First-principles data

Within scalar-relativistic r2SCAN, a single gas-phase pair of neutral H and Pd atoms (lowest unrestricted SCF solution located) is found to have a net number of unpaired spins (0.25 Å apart) of 1, a net number of unpaired spins (0.3 Å apart) of 1, a net number of unpaired spins (0.35 Å apart) of 1, a net number of unpaired spins (0.4 Å apart) of 1, a net number of unpaired spins (0.45 Å apart) of 1 and a net number of unpaired spins (0.5 Å apart) of 1.